Calculated properties

Compound  System  Theory  Remark  ε_vert(+1→+2) − E_VBM(a-ZrO₂) [eV]  Mass-weighted distortion ΔQ (+2/+1) [amu^½ Å]
near-interface oxygen vacancy in a-ZrO₂/a-Al₂O₃  3.1 Å into the amorphous Al2O3 from interface 2, at a site bonded to 3 Al  HSE06  one site in one model; a metastable level; the defect moves or rebonds away from this site; not converged with the cell's size; a lower structure may be missing; this method missed its lab check; includes rebonding  1.69  10.1